Computed values

formula; symmetry; method; result
Cl3Gd5O10Se2; C2/m, No. 12; r²SCAN; magnetic moment 0.0 μB per atom
Cs2NaP2Pb; Ibam, No. 72; HSE; theoretical band gap 0.0 eV
K2O6PuSr2; C2/m, No. 12; r²SCAN+U; "abs(m_spin) on Pu (SOC) 1.96 μB; net spin magnetisation including spin-orbit coupling 1.88 μB per formula unit"
CuRu2Sc4Sn; R-3m, No. 166; r²SCAN; "average partial charge on scandium by Bader partitioning 1.49 e; average partial charge on ruthenium by Bader partitioning -1.86 e; average partial charge on copper by Bader partitioning -1.06 e; average partial charge on tin by Bader partitioning -1.19 e"
Nb13W3; Amm2; r²SCAN; theoretical band gap 0.0 eV
PSrTe3; P2_1/c, No. 14; r²SCAN+rVV10; "strontium electric field gradient (V_zz) 1.62 ×10²¹ V/m²; asymmetry parameter η of the Sr EFG tensor 0.89; abs(C_Q) for Sr 12.0 MHz; highest Sr NQR frequency 1.86 MHz; phosphorus electric field gradient (V_zz) 1.54 ×10²¹ V/m²; asymmetry parameter η of the P EFG tensor 0.06"
Ba2K3NpO6; C2/m, No. 12; r²SCAN+U; "Np–O nearest-neighbor distance 2.17 Å; Ba–O nearest-neighbor distance 2.68 Å; K–O nearest-neighbor distance 2.71 Å"
Ba2BiO11V3; P2_1/c, No. 14; r²SCAN; "b-axis hole effective mass 5.7 mₑ; m_h* (∥ a) 8.7 mₑ"